First-principles data

We ran r2SCAN ΔSCF on r2SCAN+rVV10 geometries on a surface Al atom (bonded to F and 3 N; 1.7 Å below the adsorbate-free surface's top heavy atom; one of 3 alike) beside intact adsorbed acetylacetone (enol) on AlN(0001), with three F for every four top Al atoms (coverage 1.00 per nm²) (remark: its lab check passed, but had no case like this; the slab has an unscreened polarization field; a bond of the surface opens) and found that its final-state (screening) contribution to the Al 2p3/2 binding energy shift from the substrate line is 0.40 eV.